Relaxed structures from a DFT study of Nb on Si's site at the C core of the basal 90° Shockley partial in SiC (P63mc)

They can include metastable forms and reference structures, such as a clean host or a free molecule. Learned potentials proposed many of the starting structures, and made any amorphous part.

The defect in the dipole's cell (C448NbSi447, net moment 1 μB), relaxed in r2SCAN:
896
Lattice="19.5527 -20.1928 -1.5565 17.7566 20.1928 1.5522 0 0 12.3107" pbc="T T T"
C 8.896 -5.514 -0.068
C 17.579 -17.965 -0.014
Si 19.369 -17.34 -0.008
C 19.454 -15.448 -0.009
Si 15.938 -14.797 -0.011
Si 21.241 -14.819 -0.009
C 15.97 -12.907 -0.011
C 21.283 -12.917 -0.011
Si 14.205 -12.279 -0.012
Si 19.511 -12.286 -0.011
Si 24.849 -12.297 -0.016
C 14.206 -10.407 -0.013
C 19.521 -10.395 -0.011
C 24.863 -10.388 -0.012
Si 12.43 -9.798 -0.015
Si 17.742 -9.767 -0.011
Si 28.433 -9.752 -0.013
Si 23.082 -9.749 -0.011
C 12.415 -7.926 -0.022
C 17.722 -7.875 -0.011
C 23.076 -7.839 -0.009
C 28.443 -7.824 -0.007
Si 8.886 -7.362 -0.037
Si 14.175 -7.292 -0.014
Si 19.49 -7.24 -0.01
Si 24.858 -7.192 -0.008
Si 30.236 -7.201 -0.016
C 14.137 -5.419 -0.013
C 19.438 -5.351 -0.009
C 24.83 -5.282 -0.003
C 30.263 -5.285 -0.02
Si 10.656 -4.905 -0.029
Si 5.417 -4.813 -0.023
Si 15.878 -4.754 -0.009
Si 21.202 -4.704 -0.009
Si 32.084 -4.687 -0.011
Si 26.62 -4.614 0.032
C 10.681 -3.082 -0.032
C 5.504 -2.923 -0.019
C 15.779 -2.863 -0.002
C 21.086 -2.81 -0.012
C 32.167 -2.782 -0.016
Si 13.993 -2.265 0
Si 3.801 -2.236 0.009
Si 19.266 -2.198 -0.007
Si 24.641 -2.114 0.012
Si 30.377 -2.107 -0.029
C 13.78 -0.375 0.025
C 19.054 -0.313 -0.004
C 36.016 -0.303 -0.005
C 26.564 -2.681 0.092
C 4.064 -0.339 0.067
Si 11.96 0.186 0.056
Si 5.936 0.256 0.096
Si 27.169 0.536 0.371
Nb 9.134 0.279 1.08
C 8.106 -3.024 1.358
Si 25.077 0.534 1.403
C 20.231 -17.978 1.533
Si 22.037 -17.357 1.538
C 22.117 -15.461 1.532
C 16.806 -15.433 1.527
Si 18.583 -14.807 1.528
Si 23.915 -14.84 1.528
C 13.325 -12.887 1.528
C 18.623 -12.912 1.528
C 23.952 -12.929 1.526
Si 16.856 -12.283 1.527
Si 22.176 -12.289 1.528
C 11.549 -10.417 1.525
C 16.861 -10.401 1.526
C 22.19 -10.389 1.528
C 27.539 -10.397 1.526
Si 9.773 -9.814 1.523
Si 15.085 -9.782 1.526
Si 20.407 -9.759 1.528
Si 25.759 -9.745 1.527
C 9.767 -7.951 1.51
C 15.065 -7.9 1.525
C 20.392 -7.86 1.529
C 25.762 -7.825 1.531
Si 11.533 -7.337 1.523
Si 16.825 -7.259 1.528
Si 22.167 -7.222 1.53
Si 27.55 -7.182 1.536
C 6.267 -5.454 1.513
C 11.515 -5.48 1.525
C 16.775 -5.375 1.53
C 22.119 -5.328 1.531
C 27.558 -5.263 1.547
Si 8.044 -4.881 1.453
Si 13.25 -4.803 1.526
Si 18.528 -4.727 1.53
Si 23.892 -4.673 1.534
Si 29.387 -4.653 1.533
C 2.899 -2.866 1.54
C 13.179 -2.921 1.536
C 18.414 -2.834 1.533
C 23.775 -2.779 1.535
C 29.457 -2.757 1.533
Si 6.41 -2.354 1.513
Si 11.406 -2.344 1.514
Si 16.61 -2.22 1.539
Si 21.938 -2.174 1.532
Si 33.121 -2.173 1.527
C 21.691 -0.292 1.529
C 33.364 -0.28 1.5
Si 19.891 0.328 1.539
Si 35.164 0.337 1.524
Si 29.927 0.394 1.524
C 19.721 2.22 1.541
C 8.877 2.311 1.472
Si 5.171 2.811 1.55
Si 10.726 2.785 1.537
Si 16.144 2.818 1.545
Si 21.465 2.864 1.539
Si 31.857 2.892 1.544
C 5.244 4.71 1.54
C 10.684 4.686 1.537
C 16.061 4.709 1.543
C 21.392 4.749 1.545
C 31.92 4.777 1.543
Si 7.047 5.338 1.521
Si 12.466 5.324 1.543
Si 17.832 5.353 1.542
Si 28.424 5.454 1.548
C 12.443 7.234 1.543
C 17.794 7.249 1.543
C 7.073 7.251 1.532
C 23.116 7.281 1.547
C 28.425 7.318 1.542
Si 10.654 7.864 1.541
Si 16.009 7.868 1.543
Si 21.339 7.886 1.544
Si 26.649 7.911 1.547
C 10.658 9.781 1.544
C 16.006 9.764 1.544
C 21.328 9.764 1.542
C 26.643 9.771 1.537
Si 14.229 10.404 1.545
Si 19.558 10.396 1.543
Si 24.867 10.379 1.539
C 24.868 12.246 1.534
C 14.253 12.311 1.547
C 19.574 12.287 1.544
Si 16.043 12.931 1.547
Si 21.35 12.899 1.541
C 16.1 14.825 1.549
C 21.395 14.782 1.542
Si 17.897 15.451 1.549
Si 27.662 -2.091 1.607
C 11.135 -0.499 1.566
C 1.354 -0.314 1.55
C 16.388 -0.334 1.555
Si 3.161 0.309 1.566
Si 14.561 0.276 1.579
C 3.35 2.201 1.552
C 14.371 2.172 1.55
C 30.083 2.287 1.558
C 24.908 2.386 1.551
Si 26.66 2.989 1.602
C 26.663 4.844 1.573
Si 23.143 5.402 1.551
C 18.011 17.348 1.555
Si 16.261 17.995 1.552
C 6.812 -0.504 1.742
C 28.157 -0.239 1.737
C 8.307 -0.618 2.659
Si 8.831 -2.411 2.939
Si 8.885 -7.348 3.044
C 8.883 -5.488 3.021
Si 10.629 -4.853 3.05
Si 24.682 -2.118 3.044
C 24.409 -0.236 3
C 30.822 -0.249 3.014
Si 22.552 0.36 3.048
Si 7.907 2.797 3.018
C 17.575 -17.964 3.066
Si 19.365 -17.34 3.07
C 19.451 -15.447 3.068
Si 15.948 -14.784 3.067
Si 21.238 -14.818 3.069
C 15.977 -12.9 3.067
C 21.281 -12.917 3.067
Si 14.208 -12.281 3.068
Si 19.509 -12.286 3.067
Si 24.85 -12.297 3.064
C 14.208 -10.41 3.066
C 19.52 -10.395 3.067
C 24.864 -10.388 3.066
Si 12.433 -9.802 3.063
Si 17.741 -9.768 3.066
Si 28.433 -9.751 3.068
Si 23.082 -9.749 3.067
C 12.421 -7.936 3.058
C 17.721 -7.876 3.067
C 23.076 -7.84 3.068
C 28.443 -7.824 3.076
Si 14.176 -7.292 3.062
Si 19.489 -7.241 3.068
Si 24.859 -7.194 3.069
Si 30.237 -7.201 3.077
C 14.138 -5.417 3.063
C 19.436 -5.352 3.069
C 24.833 -5.285 3.069
C 30.265 -5.285 3.085
Si 5.422 -4.812 3.061
Si 15.876 -4.75 3.068
Si 21.199 -4.706 3.069
Si 32.091 -4.695 3.075
Si 26.623 -4.617 3.076
C 10.593 -2.967 3.057
C 5.52 -2.924 3.062
C 15.772 -2.857 3.075
C 21.08 -2.815 3.07
C 32.186 -2.801 3.078
C 26.572 -2.685 3.078
Si 13.978 -2.255 3.078
Si 3.802 -2.241 3.075
Si 19.263 -2.199 3.072
Si 30.415 -2.11 3.07
C 13.686 -0.372 3.131
C 4 -0.341 3.101
C 19.044 -0.316 3.071
C 36.006 -0.301 3.074
Si 0.508 0.323 3.092
Si 5.797 0.263 3.149
Si 17.242 0.309 3.082
Si 32.565 0.361 3.052
C 11.64 2.111 3.085
C 6.061 2.156 3.077
C 17.064 2.202 3.08
C 22.351 2.246 3.08
C 32.71 2.254 3.076
C 27.525 2.375 3.148
Si 13.439 2.774 3.089
Si 18.819 2.842 3.077
Si 24.068 2.928 3.1
Si 34.485 2.87 3.076
Si 29.276 2.997 3.093
C 7.934 4.698 3.059
C 13.369 4.679 3.082
C 18.736 4.729 3.08
C 24.027 4.799 3.1
C 29.299 4.848 3.082
Si 9.751 5.301 3.075
Si 15.15 5.332 3.083
Si 20.496 5.372 3.082
Si 25.78 5.442 3.107
Si 31.069 5.433 3.082
C 9.755 7.225 3.08
C 15.118 7.238 3.083
C 20.46 7.261 3.082
C 25.768 7.308 3.09
Si 7.974 7.879 3.077
Si 13.332 7.864 3.084
Si 18.68 7.877 3.082
Si 23.992 7.901 3.085
Si 29.309 7.913 3.082
C 13.332 9.771 3.085
C 18.672 9.765 3.082
C 23.983 9.767 3.079
Si 11.554 10.425 3.084
Si 16.899 10.399 3.083
Si 22.212 10.39 3.08
C 11.57 12.348 3.086
C 16.921 12.298 3.084
C 22.22 12.271 3.079
Si 18.703 12.919 3.084
Si 23.995 12.867 3.072
Si 13.369 12.954 3.085
C 18.76 14.81 3.086
C 13.415 14.854 3.086
Si 20.546 15.43 3.083
Si 15.226 15.468 3.087
C 15.333 17.367 3.088
Si 18.919 17.981 3.094
Si 11.777 0.195 3.154
Si 27.875 0.564 3.443
Si 8.342 0.229 4.366
C 8.063 -3.032 4.518
Si 29.971 0.539 4.472
C 8.778 2.1 4.522
C 20.229 -17.977 4.607
Si 22.033 -17.355 4.613
C 22.115 -15.46 4.607
C 16.803 -15.436 4.606
Si 18.582 -14.809 4.608
Si 23.913 -14.84 4.604
C 13.322 -12.894 4.606
C 18.622 -12.913 4.606
C 23.95 -12.93 4.602
Si 16.856 -12.283 4.607
Si 22.175 -12.289 4.605
C 11.55 -10.417 4.602
C 16.86 -10.4 4.606
C 22.19 -10.39 4.606
C 27.539 -10.399 4.604
Si 9.774 -9.815 4.598
Si 15.085 -9.779 4.604
Si 20.408 -9.759 4.606
Si 25.76 -9.745 4.606
C 9.768 -7.953 4.583
C 15.065 -7.897 4.603
C 20.394 -7.859 4.606
C 25.761 -7.823 4.609
Si 11.532 -7.334 4.589
Si 16.825 -7.259 4.605
Si 22.17 -7.219 4.607
Si 27.545 -7.172 4.614
C 6.259 -5.466 4.595
C 11.514 -5.472 4.583
C 16.774 -5.374 4.607
C 22.126 -5.323 4.608
C 27.536 -5.239 4.626
Si 8.026 -4.885 4.565
Si 13.253 -4.806 4.601
Si 18.527 -4.727 4.608
Si 23.904 -4.665 4.607
Si 29.341 -4.601 4.61
C 2.902 -2.861 4.615
C 13.187 -2.926 4.611
C 18.412 -2.835 4.611
C 23.81 -2.764 4.598
C 29.339 -2.628 4.605
Si 11.42 -2.377 4.623
Si 6.391 -2.296 4.612
Si 16.611 -2.219 4.613
Si 21.95 -2.172 4.601
Si 33.132 -2.174 4.609
C 1.369 -0.315 4.636
C 16.401 -0.333 4.619
C 21.692 -0.292 4.578
C 33.364 -0.282 4.606
Si 14.586 0.282 4.63
Si 19.89 0.327 4.599
Si 35.162 0.337 4.616
Si 25.117 0.387 4.599
C 3.364 2.194 4.637
C 14.389 2.177 4.621
C 19.716 2.22 4.615
C 24.955 2.284 4.632
C 30.14 2.389 4.621
Si 10.674 2.687 4.604
Si 5.192 2.797 4.639
Si 16.154 2.822 4.619
Si 21.458 2.865 4.616
Si 31.891 2.935 4.617
C 10.648 4.625 4.614
C 5.249 4.702 4.624
C 16.067 4.712 4.62
C 21.389 4.75 4.62
C 26.66 4.831 4.649
C 31.94 4.806 4.619
Si 7.052 5.328 4.609
Si 12.447 5.298 4.619
Si 17.836 5.355 4.62
Si 23.137 5.415 4.627
Si 28.424 5.444 4.631
C 7.074 7.247 4.617
C 12.433 7.219 4.62
C 17.797 7.251 4.621
C 23.112 7.289 4.624
C 28.425 7.311 4.623
Si 10.652 7.864 4.619
Si 16.012 7.87 4.621
Si 21.337 7.889 4.621
Si 26.65 7.91 4.626
C 10.658 9.78 4.622
C 16.007 9.766 4.621
C 21.327 9.766 4.619
C 26.643 9.769 4.615
Si 14.23 10.407 4.622
Si 19.558 10.397 4.621
Si 24.868 10.381 4.616
C 14.253 12.314 4.624
C 19.575 12.288 4.621
C 24.868 12.251 4.611
Si 16.043 12.932 4.623
Si 21.351 12.9 4.619
C 16.1 14.826 4.625
C 21.398 14.784 4.619
Si 17.897 15.453 4.625
C 18.01 17.351 4.63
Si 16.258 17.996 4.629
Si 27.38 -2.062 4.674
C 6.586 -0.389 4.706
Si 3.189 0.302 4.663
Si 26.667 2.971 4.675
C 11.016 -0.545 4.828
C 26.893 -0.232 4.799
C 9.487 -0.561 5.541
Si 8.979 -2.398 5.984
C 17.579 -17.965 6.141
Si 19.368 -17.341 6.146
C 19.452 -15.448 6.146
Si 15.938 -14.797 6.144
Si 21.239 -14.82 6.146
C 15.97 -12.908 6.144
C 21.281 -12.918 6.144
Si 14.205 -12.279 6.143
Si 19.51 -12.286 6.144
Si 24.85 -12.301 6.14
C 14.205 -10.408 6.142
C 19.52 -10.395 6.144
C 24.865 -10.391 6.144
Si 12.43 -9.798 6.141
Si 17.742 -9.767 6.144
Si 23.083 -9.75 6.145
Si 28.434 -9.751 6.142
C 12.415 -7.926 6.136
C 17.723 -7.875 6.143
C 23.076 -7.84 6.146
C 28.444 -7.824 6.148
Si 8.887 -7.363 6.122
Si 14.174 -7.289 6.142
Si 19.49 -7.24 6.145
Si 24.858 -7.193 6.148
Si 30.237 -7.201 6.14
C 8.895 -5.517 6.097
C 14.135 -5.413 6.144
C 19.438 -5.351 6.146
C 30.263 -5.284 6.135
Si 10.65 -4.898 6.135
Si 5.412 -4.814 6.132
Si 15.877 -4.752 6.146
Si 21.202 -4.704 6.145
Si 32.085 -4.687 6.144
C 10.658 -3.066 6.144
C 5.493 -2.927 6.132
C 21.087 -2.81 6.143
C 32.167 -2.782 6.139
Si 19.267 -2.198 6.147
Si 30.378 -2.106 6.127
C 19.056 -0.313 6.149
C 24.232 -0.26 6.103
C 36.016 -0.303 6.148
C 30.645 -0.216 6.079
Si 22.487 0.351 6.128
Si 32.499 0.371 6.124
C 11.682 2.119 6.142
Si 7.944 2.738 6.112
C 7.951 4.659 6.138
C 24.83 -5.282 6.152
Si 26.62 -4.614 6.187
C 15.778 -2.861 6.153
C 26.564 -2.681 6.247
Si 13.992 -2.259 6.154
Si 3.794 -2.236 6.164
Si 24.641 -2.114 6.167
C 13.785 -0.37 6.176
C 4.048 -0.342 6.227
Si 11.99 0.222 6.212
Si 0.504 0.324 6.165
Si 17.241 0.309 6.16
C 6.09 2.151 6.192
C 17.063 2.202 6.16
C 22.342 2.246 6.151
C 32.698 2.255 6.155
C 27.513 2.353 6.227
Si 13.46 2.792 6.153
Si 18.82 2.84 6.157
Si 24.062 2.933 6.154
Si 29.267 2.945 6.175
Si 34.48 2.867 6.158
C 13.377 4.688 6.157
C 18.737 4.728 6.159
C 24.025 4.801 6.158
C 29.292 4.817 6.168
Si 9.755 5.289 6.151
Si 15.156 5.337 6.157
Si 20.497 5.372 6.16
Si 25.78 5.44 6.181
Si 31.062 5.422 6.159
C 9.756 7.218 6.156
C 15.121 7.24 6.159
C 20.461 7.261 6.16
C 25.767 7.306 6.167
Si 7.976 7.877 6.154
Si 13.332 7.861 6.158
Si 18.681 7.877 6.16
Si 23.992 7.9 6.162
Si 29.309 7.915 6.159
C 13.334 9.767 6.159
C 18.672 9.765 6.16
C 23.983 9.767 6.156
Si 11.556 10.419 6.161
Si 16.899 10.399 6.161
Si 22.211 10.388 6.158
C 11.576 12.336 6.164
C 16.921 12.299 6.162
C 22.218 12.268 6.157
Si 18.703 12.92 6.161
Si 23.992 12.862 6.151
Si 13.372 12.951 6.165
C 18.759 14.811 6.162
C 13.421 14.85 6.168
Si 20.546 15.433 6.161
Si 15.229 15.467 6.166
C 15.34 17.365 6.168
Si 18.921 17.982 6.171
Si 5.915 0.252 6.287
Si 27.169 0.536 6.526
Si 9.417 0.202 7.359
C 8.074 -3.033 7.524
Si 8.034 -4.883 7.614
Si 25.077 0.534 7.559
C 8.966 2.1 7.582
C 20.228 -17.978 7.689
Si 22.033 -17.358 7.692
C 22.115 -15.461 7.686
C 16.805 -15.434 7.683
Si 18.582 -14.808 7.683
Si 23.913 -14.842 7.68
C 13.326 -12.887 7.683
C 18.623 -12.912 7.683
C 23.95 -12.931 7.68
Si 16.856 -12.283 7.682
Si 22.175 -12.29 7.682
C 11.55 -10.418 7.68
C 16.861 -10.401 7.681
C 22.19 -10.39 7.683
C 27.54 -10.398 7.68
Si 9.774 -9.816 7.678
Si 15.085 -9.781 7.681
Si 20.407 -9.76 7.683
Si 25.76 -9.746 7.682
C 9.768 -7.953 7.666
C 15.067 -7.9 7.678
C 20.392 -7.86 7.684
C 25.763 -7.825 7.686
Si 11.533 -7.334 7.679
Si 16.826 -7.26 7.682
Si 22.167 -7.222 7.685
Si 27.55 -7.182 7.691
C 6.259 -5.459 7.669
C 11.514 -5.474 7.681
C 16.777 -5.375 7.683
C 22.119 -5.328 7.686
C 27.558 -5.263 7.703
Si 13.247 -4.795 7.682
Si 18.529 -4.727 7.685
Si 23.892 -4.673 7.689
Si 29.387 -4.653 7.688
C 2.892 -2.87 7.695
C 13.174 -2.904 7.692
C 18.417 -2.834 7.686
C 23.775 -2.779 7.69
C 29.457 -2.757 7.689
Si 6.375 -2.362 7.676
Si 11.402 -2.32 7.677
Si 16.616 -2.219 7.691
Si 21.938 -2.174 7.687
Si 33.121 -2.173 7.682
C 11.165 -0.428 7.737
C 1.345 -0.315 7.707
C 16.398 -0.333 7.706
C 21.691 -0.292 7.684
C 33.364 -0.281 7.655
Si 3.149 0.306 7.724
Si 14.581 0.281 7.728
Si 19.89 0.328 7.693
Si 35.165 0.336 7.679
Si 29.927 0.394 7.679
C 3.349 2.198 7.709
C 14.379 2.176 7.704
C 19.72 2.22 7.696
C 30.083 2.287 7.713
C 24.908 2.386 7.706
Si 5.176 2.804 7.706
Si 10.752 2.757 7.677
Si 16.149 2.82 7.7
Si 21.464 2.864 7.695
Si 31.857 2.892 7.699
C 5.244 4.706 7.697
C 10.684 4.662 7.691
C 16.063 4.712 7.698
C 21.392 4.749 7.7
C 26.663 4.844 7.729
C 31.92 4.777 7.698
Si 7.052 5.318 7.673
Si 12.466 5.317 7.697
Si 17.834 5.354 7.698
Si 23.143 5.402 7.706
Si 28.424 5.454 7.703
C 7.074 7.239 7.688
C 12.441 7.229 7.698
C 17.795 7.25 7.698
C 23.116 7.281 7.702
C 28.424 7.318 7.697
Si 10.653 7.859 7.696
Si 16.011 7.87 7.699
Si 21.339 7.886 7.699
Si 26.649 7.911 7.703
C 10.658 9.778 7.699
C 16.007 9.765 7.699
C 21.328 9.764 7.697
C 26.643 9.771 7.693
Si 14.23 10.404 7.7
Si 19.558 10.395 7.698
Si 24.867 10.379 7.694
C 24.867 12.246 7.689
C 14.254 12.311 7.703
C 19.573 12.287 7.699
Si 16.043 12.93 7.702
Si 21.349 12.898 7.696
C 16.1 14.825 7.704
C 21.392 14.781 7.697
Si 17.897 15.451 7.703
C 18.012 17.348 7.708
Si 16.262 17.995 7.706
Si 27.662 -2.091 7.763
Si 26.66 2.989 7.757
C 6.734 -0.521 7.898
C 28.157 -0.239 7.892
C 8.25 -0.525 8.588
Si 8.811 -2.354 9.069
Si 7.936 2.721 9.142
C 17.574 -17.964 9.221
Si 19.364 -17.34 9.225
C 19.451 -15.447 9.223
Si 15.949 -14.784 9.222
Si 21.238 -14.818 9.223
C 15.977 -12.9 9.222
C 21.281 -12.917 9.222
Si 14.208 -12.282 9.223
Si 19.509 -12.286 9.222
Si 24.85 -12.299 9.215
C 14.208 -10.41 9.221
C 19.52 -10.395 9.222
C 24.865 -10.389 9.221
Si 12.433 -9.803 9.218
Si 17.741 -9.768 9.222
Si 28.433 -9.752 9.222
Si 23.082 -9.75 9.222
C 12.422 -7.937 9.211
C 17.721 -7.876 9.221
C 23.076 -7.84 9.223
C 28.443 -7.824 9.231
Si 8.886 -7.35 9.199
Si 14.177 -7.292 9.215
Si 19.489 -7.241 9.223
Si 24.859 -7.194 9.224
Si 30.237 -7.201 9.232
C 8.882 -5.493 9.173
C 14.141 -5.417 9.213
C 19.436 -5.352 9.224
C 24.832 -5.285 9.225
C 30.265 -5.285 9.24
Si 5.412 -4.822 9.218
Si 10.621 -4.842 9.2
Si 15.88 -4.752 9.222
Si 21.2 -4.706 9.224
Si 32.091 -4.695 9.23
Si 26.623 -4.617 9.231
C 10.578 -2.95 9.202
C 5.498 -2.943 9.224
C 15.782 -2.859 9.226
C 21.081 -2.815 9.225
C 32.186 -2.801 9.234
C 26.572 -2.685 9.234
Si 13.995 -2.256 9.232
Si 3.789 -2.248 9.234
Si 19.264 -2.2 9.227
Si 24.682 -2.118 9.199
Si 30.415 -2.11 9.225
C 19.045 -0.316 9.226
C 36.003 -0.302 9.231
C 24.408 -0.236 9.156
C 30.822 -0.249 9.17
Si 0.504 0.323 9.249
Si 17.245 0.309 9.238
Si 22.551 0.36 9.203
Si 32.566 0.36 9.207
C 6.064 2.133 9.227
C 11.661 2.11 9.245
C 17.063 2.202 9.238
C 22.351 2.246 9.236
C 32.71 2.254 9.232
Si 13.448 2.779 9.246
Si 18.819 2.842 9.234
Si 34.485 2.87 9.232
Si 29.276 2.997 9.248
C 7.949 4.648 9.191
C 13.372 4.68 9.238
C 18.736 4.729 9.236
C 29.299 4.848 9.238
Si 9.755 5.283 9.225
Si 15.152 5.334 9.238
Si 20.496 5.372 9.238
Si 31.069 5.433 9.237
C 9.755 7.214 9.234
C 15.119 7.238 9.238
C 20.46 7.261 9.237
C 25.767 7.307 9.246
Si 7.976 7.876 9.227
Si 13.331 7.862 9.239
Si 18.68 7.877 9.237
Si 23.992 7.9 9.24
Si 29.31 7.913 9.237
C 13.332 9.769 9.24
C 18.671 9.764 9.237
C 23.982 9.767 9.234
Si 11.554 10.424 9.238
Si 16.898 10.399 9.238
Si 22.211 10.388 9.236
C 11.57 12.348 9.241
C 16.92 12.298 9.24
C 22.218 12.269 9.234
Si 18.701 12.918 9.239
Si 23.992 12.865 9.228
Si 13.369 12.953 9.24
C 18.757 14.808 9.241
C 13.415 14.853 9.241
Si 20.542 15.427 9.238
Si 15.226 15.468 9.242
C 15.334 17.367 9.243
Si 18.915 17.98 9.249
C 13.726 -0.372 9.279
C 3.974 -0.348 9.265
Si 5.767 0.238 9.297
Si 11.862 0.2 9.318
C 27.525 2.375 9.303
Si 24.067 2.928 9.256
C 24.027 4.799 9.256
Si 25.78 5.442 9.262
Si 27.876 0.563 9.599
Si 8.355 0.188 10.399
C 8.051 -3.034 10.643
Si 29.971 0.539 10.628
C 9.769 -7.954 10.738
Si 11.533 -7.334 10.74
C 11.517 -5.473 10.729
Si 8.021 -4.885 10.706
C 21.691 -0.292 10.734
C 8.786 2.081 10.688
Si 7.052 5.323 10.739
C 20.229 -17.976 10.763
Si 22.033 -17.354 10.766
C 22.116 -15.459 10.761
C 16.804 -15.436 10.762
Si 18.582 -14.809 10.763
Si 23.915 -14.839 10.755
C 13.322 -12.894 10.762
C 18.623 -12.913 10.762
C 23.952 -12.929 10.755
Si 16.856 -12.283 10.762
Si 22.176 -12.289 10.759
C 11.55 -10.417 10.757
C 16.861 -10.4 10.761
C 22.19 -10.39 10.761
C 27.538 -10.399 10.757
Si 9.774 -9.816 10.753
Si 15.085 -9.78 10.759
Si 20.408 -9.759 10.761
Si 25.759 -9.745 10.76
C 15.065 -7.898 10.757
C 20.393 -7.858 10.762
C 25.761 -7.823 10.764
Si 16.825 -7.259 10.76
Si 22.169 -7.219 10.762
Si 27.545 -7.172 10.769
C 6.256 -5.471 10.75
C 16.775 -5.375 10.762
C 22.126 -5.322 10.763
C 27.536 -5.239 10.781
Si 13.26 -4.814 10.753
Si 18.528 -4.727 10.764
Si 23.904 -4.666 10.762
Si 29.341 -4.601 10.765
C 2.898 -2.864 10.777
C 13.209 -2.94 10.757
C 18.414 -2.835 10.766
C 23.809 -2.764 10.754
C 29.339 -2.628 10.761
Si 11.451 -2.391 10.755
Si 6.384 -2.31 10.758
Si 16.614 -2.221 10.769
Si 21.949 -2.172 10.757
Si 33.132 -2.174 10.764
Si 27.38 -2.062 10.829
C 6.61 -0.413 10.836
C 1.363 -0.315 10.796
C 16.406 -0.335 10.778
C 33.364 -0.282 10.762
Si 3.18 0.303 10.818
Si 14.593 0.279 10.794
Si 19.889 0.327 10.756
Si 35.161 0.337 10.773
Si 25.117 0.387 10.755
C 3.361 2.194 10.789
C 14.384 2.174 10.784
C 19.715 2.219 10.771
C 24.955 2.284 10.787
C 30.14 2.389 10.777
Si 10.676 2.68 10.758
Si 5.189 2.791 10.779
Si 16.151 2.821 10.779
Si 21.458 2.864 10.772
Si 31.891 2.935 10.773
Si 26.667 2.971 10.831
C 10.648 4.62 10.77
C 5.25 4.697 10.773
C 16.065 4.711 10.776
C 21.389 4.75 10.776
C 26.66 4.831 10.804
C 31.94 4.806 10.774
Si 12.447 5.295 10.774
Si 17.835 5.354 10.776
Si 23.137 5.414 10.782
Si 28.424 5.444 10.786
C 7.074 7.243 10.759
C 12.432 7.217 10.775
C 17.796 7.25 10.776
C 23.112 7.288 10.779
C 28.425 7.311 10.778
Si 10.651 7.862 10.772
Si 16.011 7.869 10.776
Si 21.337 7.888 10.777
Si 26.65 7.909 10.781
C 10.658 9.779 10.775
C 16.006 9.765 10.777
C 21.326 9.765 10.775
C 26.643 9.768 10.771
Si 14.23 10.406 10.777
Si 19.556 10.395 10.776
Si 24.868 10.38 10.771
C 24.868 12.249 10.766
C 14.253 12.313 10.779
C 19.572 12.286 10.777
Si 16.043 12.931 10.779
Si 21.347 12.896 10.774
C 16.099 14.826 10.781
C 21.391 14.778 10.775
Si 17.896 15.452 10.781
C 18.009 17.35 10.787
Si 16.257 17.995 10.785
C 11.102 -0.565 10.909
C 26.893 -0.232 10.954
C 9.585 -0.646 11.435
Si 9.012 -2.402 12.08
C 30.644 -0.216 12.235
Si 7.909 2.798 12.247
C 24.232 -0.26 12.258
Si 0.503 0.325 12.323
Si 17.238 0.308 12.32
Si 22.487 0.351 12.284
Si 32.498 0.371 12.28
C 11.645 2.101 12.313
C 6.082 2.155 12.339
C 17.061 2.201 12.318
C 22.342 2.246 12.306
C 32.698 2.256 12.311
Si 13.443 2.78 12.316
Si 18.819 2.839 12.314
Si 24.062 2.933 12.309
Si 29.267 2.945 12.331
Si 34.481 2.867 12.314
C 7.939 4.698 12.275
C 13.369 4.681 12.314
C 18.736 4.727 12.315
C 24.025 4.801 12.314
C 29.292 4.817 12.324
Si 9.755 5.3 12.302
Si 15.151 5.333 12.313
Si 20.496 5.371 12.316
Si 25.78 5.439 12.336
Si 31.062 5.422 12.315
C 9.756 7.224 12.31
C 15.119 7.237 12.314
C 20.46 7.261 12.316
C 25.767 7.306 12.322
Si 7.975 7.877 12.304
Si 13.332 7.862 12.312
Si 18.68 7.877 12.316
Si 23.992 7.9 12.318
Si 29.31 7.914 12.314
C 13.333 9.768 12.314
C 18.671 9.764 12.316
C 23.983 9.766 12.312
Si 11.556 10.42 12.315
Si 16.898 10.399 12.316
Si 22.21 10.387 12.313
C 11.576 12.336 12.319
C 16.92 12.298 12.318
C 22.217 12.266 12.312
Si 18.702 12.919 12.317
Si 23.991 12.859 12.306
Si 13.371 12.951 12.32
C 13.421 14.85 12.323
C 18.758 14.81 12.319
Si 20.544 15.43 12.318
Si 15.229 15.467 12.321
C 15.339 17.365 12.325
Si 18.919 17.981 12.33
C 27.513 2.352 12.382
